DFT (r2SCAN) predicts that W at a Ru site of the [$\bar{1}$11] Σ7 (321) symmetric tilt grain boundary in RuAl with the CsCl structure (substituting for Ru 2.2 Å from the boundary plane, one solute atom per 1.00 nm²) (remark: not checked against measurements) has a segregation energy from a substitutional site in bulk RuAl (negative if bound) of -0.40 eV.